First-principles data

According to r2SCAN meta-GGA, InAlP2 (P-4m2) with C on 1.56% of the P sites (3.4×10²⁰ cm⁻³) (ordered alloy, periodic array of neutral dopants, at the undoped r2SCAN lattice, no spin-orbit coupling) (remark: not checked against measurements) has a dopant scattering potential for holes (rms matrix element times cell volume, between states 0.48 Å⁻¹ apart and 0.17 eV from the band edge) of 50 eV Å³. According to r2SCAN+rVV10//rev-vdW-DF2, the reaction Co(tmeda)Cl2* → Co(tmeda)Cl* + Cl* on Co/Si-terminated CoSi2(110) (tmeda: tetramethylethylenediamine) (remark: the same calculation in rev-vdW-DF2 missed its lab check; the top lies below the separated reactants or products) has an activation barrier from the adsorbed reactant of -0.27 eV and an energy of the transition state relative to the gas-phase reactant of -2.15 eV. At the r2SCAN meta-GGA level, Pd segregating to the (21-31) twin boundary of hexagonal close-packed Ru (area per solute atom of 0.93 nm²) (remark: not checked against measurements; the host has moments that may be an artifact) shows a free-surface segregation energy from a substitutional site in bulk Ru (negative if bound) (solute at its most stable site on either fracture surface) of -1.45 eV. According to ωB97M-V/SMD//B3LYP-D4, the oxidation of the Si–Ge bond in SiGe (modeled by the cluster SiH(OH)2-GeH3) by H2O2 combined with HCl in aqueous solution (1 mol dm⁻³ preassociated etchant, 3 further water molecules treated explicitly, oxidation in more than one elementary step) (remark: this method missed its lab check; the change with temperature is unreliable; ωB97M-V's barriers for Ge and SiGe are far above those from measured etch rates) has a Gibbs energy barrier at 80 °C (largest rise from the reactants or any minimum reached first) of 97.2 kJ/mol and a log10 of the Eyring rate per bond in s⁻¹ (80 °C, 1 mol/L of preassociated etchant) of -1.5. At the TASK level, As_In defect near the interface between HfO2 and In-terminated InAs(001) (interface 2: lower cation-terminated InAs(001) against HfO2, depth in InAs: 0.9 Å, nearest neighbors of site: 2 As + 2 O) (remark: one site in one model; shallow levels aren't counted) shows a stable charge with the Fermi level at the VBM of InAs of 2 e and a stable charge with the Fermi level at the CBM of InAs of 0.00 e. According to r2SCAN meta-GGA, a Sc atom occupying a Sn lattice site in ordered inverse spinel SnZn2O4 [P4122] has a distance from the Sc atom to its nearest neighbour, O (charge +1) of 2.04 Å, a displacement of the Sc atom from the lattice site (charge +1) of 0.27 Å, a distance from the Sc atom to its nearest neighbour, O (charge 0) of 2.03 Å, a displacement of the Sc atom from the lattice site (charge 0) of 0.04 Å, a distance from the Sc atom to its nearest neighbour, O (charge -1) of 2.05 Å and a displacement of the Sc atom from the lattice site (charge -1) of 0.05 Å. At the DD-PBE0 on HSE06 geometries level, a Na atom occupying an In lattice site in zinc blende InP [F-43m] (charge -1, spin 1/2, about C3v symmetry, nucleus: In with 4 P at 2.50 to 2.58 Å, 5.17 Å from the atom with the most spin, mean of 6 alike) (remark: the isotropic part lacks core polarization) shows an isotropic ¹¹⁵In hyperfine coupling a of -7.43 MHz and an axial ¹¹⁵In hyperfine coupling b (A∥ = a + 2b) of -0.22 MHz. At the LC-ωPBE-D3(BJ)/SMD//B3LYP-D4 level, Si-Br acid hydrolysis of Si(SiH3)3-Br with H3O⁺ (halogen-etched Si cluster model, aqueous) (associative pathway, 4 additional explicit waters, etchant concentration 1 mol/L) (remark: this method missed its lab check; no saddle was found, so a constrained structure stands in for it; probably too high, as the hydronium must stay beside the bond) shows a Gibbs energy of the first transition state relative to the separated reactants (Si-O forms, 25 °C) of 48.9 kJ/mol. According to r2SCAN on HSE06 geometries, C on O's site next to interstitial K in α-quartz SiO2 [P3221] (charge +1, spin 1, about C1 symmetry, nucleus: C with 2 Si at 1.82 Å and 1 K at 2.75 Å, part of the defect and with the most spin) (remark: in a test radical the isotropic part was over 25% off the all-electron value) has an isotropic ¹³C hyperfine coupling a of 154 MHz and an axial ¹³C hyperfine coupling b (A∥ = a + 2b) of -37.4 MHz. According to PBEsol on HSE06 geometries, the F–Ta complex (F_O–Ta_Hf) in HfZrO4 (hafnium zirconium oxide) [Pc] (polar orthorhombic phase, Hf and Zr in alternate (001) planes, charge -1, spin 1/2, on the O site with 2 Hf and 2 Zr at a mean 2.19 Å, about C1 symmetry, nucleus: F with 2 Zr at 2.16 to 2.33 Å, 1 Hf at 2.21 Å and 1 O at 2.47 Å, part of the defect, 3.08 Å from the atom with the most spin) (remark: this charge is never the stable one) has a net spin on the atom (in its Voronoi cell) of 0.004 electrons. At the harmonic transition-state theory on r2SCAN+rVV10//rev-vdW-DF2 level, the reaction Cu(iPr-amd)* → Cu* + iPr-amd* on Al-terminated θ-CuAl2(001) precovered with 2.7 CH3CH(CH2)CH3 per nm² (1.83 nm² cell, iPr-amd: N,N'-diisopropylacetamidinate) (remark: the same calculation in rev-vdW-DF2 missed its lab check on clean surfaces' barriers; the surface itself rearranges; counts from the reactant's rearranged layer; the search may have missed a lower arrangement of the layer; may be too fast, as any rise to the separated fragments isn't counted) shows a log10 of the reaction probability per collision from the gas (300 °C, if the layer doesn't block it) of 0.0. According to RPBE-D3//r2SCAN+rVV10, BF3 on anatase TiO2(101) with a fluorinated surface of 5.2 terminal F and 5.2 bridging F per nm² (adsorbed as the whole molecule, 0.86 per square nanometre) (remark: not checked against measurements) has an adsorption energy (negative if bound) of -0.15 eV. According to r2SCAN+rVV10, a lone Pt adatom at a square-microfaceted A step on Mg(0001) (remark: this method missed its lab check on barriers; the adatom is metastable, as it's lower once it enters or rearranges the surface; it may sink or react before it hops) has a hopping barrier on the upper terrace of 0.258 eV and a hopping barrier along the step's foot of 0.910 eV. According to HSE06 on r2SCAN geometries, an O atom (bonded to 2 In and 1 Ga; 2.61 Å from the defect) at an O vacancy holding one H (charge -1; as H on metal; the missing O was bonded to 1 In and 2 Ga; nearest metals Ga at 1.6 Å, In at 1.7 Å, Ga at 2.2 Å, Ga at 3.3 Å and In at 3.4 Å) in a-In-Ga-O (cation ratio In:Ga = 1:5) (remark: such values missed their lab check; a learned potential made the glass; metals trap two of the electrons, and in HSE06 such forms are almost never as stable as charge +1; includes a lasting rearrangement of the glass) has a quadrupole coupling C_Q of ¹⁷O of 4.83 MHz. At the r2SCAN on HSE06 geometries level, the Ge–Te complex (Ge_Si–Te_Si) in c-Si (charge +1, spin 1/2, about C3v symmetry, nucleus: Ge with 3 Si at 2.37 to 2.38 Å and 1 Te at 2.73 Å, part of the defect and with the most spin) (remark: probably depends on the cell's size; sensitive to the k-mesh) shows a net spin on the atom (in its Voronoi cell) of 0.089 electrons. According to RPBE on r2SCAN geometries, a Zn atom occupying a Nb lattice site in Nb2N (niobium nitride) [P-31m] (chemical potentials bounded by the elemental phases or spontaneous vacancy formation, competing compounds not considered) (remark: not checked against measurements) has a solution energy (Nb-rich, Zn from bulk Zn) of 2.18 eV and a solution energy (N-rich, Zn from bulk Zn) of 0.96 eV. At the rev-vdW-DF2 level, an adlayer of RuCp on Al/Ru-terminated RuAl(110) (slab cell with a surface area of 1.01 nm²) shows a work function (3.9 per nm²) of 3.85 eV and a mean Bader charge per adsorbate (3.9 per nm²) of -0.40 e. According to DFT (PBEsol), the band of the Hf-Cl stretch of Cl bonded to Hf (the higher in wavenumber of 2 such; one mode per cell) at the reacting site before the step O-H* + O-HfCl3* → (O)2HfCl2* + HCl (earlier: HfCl4 binds at O-H and loses Cl as HCl) on OH-terminated amorphous InGaZnO4 (6.9 OH nm⁻²) (1.2 nm² per periodic cell) (remark: such values missed their lab check in r2SCAN+rVV10; one small patch, and a learned potential made the glass) has a harmonic wavenumber of 385 cm-1. At the rev-vdW-DF2//r2SCAN+rVV10 level, a neutral Se atom on As's site in GaAs (111)B (clean, 2x2 reconstruction) (in-plane supercell area 1.66 nm²) (remark: r2SCAN+rVV10 missed its lab check; includes a rearrangement of the surface; its electronic state is in doubt) shows a segregation energy from the fifth atomic layer to the third atomic layer (negative if favourable) of 0.03 eV. At the r2SCAN on r2SCAN+rVV10 geometries level, a free-standing (101) film of 6 cation layers cut from rutile (P42/mnm) GeO2 (2×1 cell, with 2 NH3 taken up on each face per 46 Å² cell) (remark: not checked against measurements; sensitive to the arrangement of H) shows a magnitude of the difference between its faces' vacuum levels of 0.00 eV. According to HSE06 hybrid DFT, O_i near the Al2O3/Al0.25Ga0.75N(0001) interface (5.9 Å into the Al0.25Ga0.75N from interface 1, the Ga face, (0001), of Al0.25Ga0.75N against Al2O3, bonded to 1 Al + 3 Ga at charge +2, bonded to 1 Al + 2 Ga at charge -2) (remark: one site in one model; the defect moves or rebonds away from this site; this method missed its lab check) has an isotropic N-14 hyperfine coupling of the atom with the most spin (charge state +1) of 30.2 MHz. According to r2SCAN+rVV10//rev-vdW-DF2, the reaction Al(CH3CH(CH2)CH3)3Cl* + NiCl* → Al(CH3CH(CH2)CH3)2Cl* + Ni(CH3CH(CH2)CH3)Cl* on Al-terminated NiAl(100) (remark: this method puts whole depositions too far uphill) has a reaction energy (each species adsorbed separately) of -0.96 eV. At the r2SCAN+rVV10//rev-vdW-DF2 level, the reaction HI* → H* + I* on Ru/Si-terminated CsCl-type RuSi(110) precovered with 5.1 I per nm² (0.97 nm² cell) (remark: the same calculation in rev-vdW-DF2 missed its lab check on clean surfaces' barriers) shows an activation barrier from the adsorbed reactant of 0.28 eV. At the LAK on r2SCAN geometries level, an O atom (bonded to 1 Ga and 3 Zn; 3.69 Å from the defect) at an O vacancy (charge +2; the missing O was bonded to 4 Zn; nearest metals Zn at 2.4 Å, Zn at 2.5 Å, Zn at 2.7 Å, Zn at 2.8 Å and Zn at 3.2 Å) in a-Ga-Zn-O (cation ratio Ga:Zn = 1:2) (remark: such values missed their lab check; a learned potential made the glass) shows a quadrupole coupling C_Q of ¹⁷O of 2.39 MHz. At the PBEsol with a finer k-mesh on r2SCAN+rVV10 geometries level, a shorted capacitor of polar (Pca21) Hf0.5Zr0.5O2 (001) between O-ended RuO2(100) electrodes (8 cation planes thick, ordered alloy, rutile RuO2 strained to fit the film, abrupt single-domain model, polarization counted from cubic fluorite, with 1/2 O removed and 1/2 F added for each outermost cation at its top interface, polarized away from the top interface) (remark: the same calculation in HSE06 missed its lab check; sensitive to spin) shows an electron barrier (interface that the polarization points away from) of 2.70 eV, an electron barrier (interface that the polarization points toward) of 1.67 eV, a hole barrier (interface that the polarization points away from) of 1.32 eV and a hole barrier (interface that the polarization points toward) of 2.35 eV. According to harmonic transition-state theory on RPBE//rev-vdW-DF2, the reaction Co(acac)2* → Co(CH3C(O)CHC(CH2)O)(acac)* + H* on Co/Si-terminated CoSi(100) precovered with 10.2 H per nm² (1.56 nm² cell, acac: acetylacetonate) (remark: may be too fast, as any rise to the separated fragments isn't counted) has a log10 of the reaction probability per collision from the gas (300 °C, if the layer doesn't block it) of -33.2. According to DD-PBE0 on HSE06 geometries, the Al–Mn complex (Al_Ga–Mn_Ga) in wurtzite GaN [P63mc] (charge 0, spin 2, about Cs symmetry, nucleus: Ga with 4 N at 1.94 to 1.98 Å, 3.16 Å from the atom with the most spin) has a quadrupole coupling eQVzz/h of ⁶⁹Ga of 7.57 MHz and a net spin on the atom (in its Voronoi cell) of 0.003 electrons. According to r2SCAN+rVV10, the reaction I* + H* → HI(g) (recombinative desorption) at neighbouring atoms of two dimers in one row (Si-I and Ge-H) on otherwise H-passivated Si(001)-(2 × 1) surface (A_cell = 2.36 nm²) has a zero-point correction to the reaction energy (to the separated products) of -0.08 eV. According to r2SCAN+rVV10, the band of the bend of CH bonded to two C and Co (mixed with the skeletal bend at CH bonded to two C and Co; the 6th highest in wavenumber of 6 such; 5 modes per cell) at the reacting site after the step CoCp(CO)2 → Co(C5H5)(CO)* + CO* on clean (111) surface of rhodium (1.0 nm² per periodic cell) (remark: not checked against measurements; the product may have lower forms) has an infrared intensity (per cell, field normal to the surface) of 32 km/mol. At the r2SCAN+rVV10 level, WCl5/Pd(111), clean surface (adsorbed as the whole molecule, 0.95 per square nanometre) shows a net Bader charge on the adsorbate of -0.48 e, a work function change on adsorption of 0.47 eV and a magnitude of the adsorbate's Hirshfeld spin moment of 0.97 μB. According to LAK on r2SCAN geometries, an O atom (bonded to 2 In and 1 Ga; 2.93 Å from the defect) at an O vacancy (charge +2; the missing O was bonded to 1 In and 2 Ga; nearest metals Ga at 1.9 Å, Ga at 2.3 Å, In at 2.5 Å, In at 3.0 Å and Ga at 3.2 Å) in amorphous oxide with a metal composition of In:Ga:Zn = 2:3:1 (remark: such values missed their lab check; a learned potential made the glass) has a quadrupole coupling C_Q of ¹⁷O of 5.79 MHz. At the r2SCAN+rVV10 level, monoclinic ZrO2, space group P21/c, doped with magnesium (6.25% of cation sites) and containing 3.12% compensating oxygen vacancies (epitaxial constraint: polar phase (111), biaxial strain +2%, orientation of lowest energy for this phase, 1 SQS, Zr30Mg2O62) shows a mean bond length of Zr of 2.134 Å.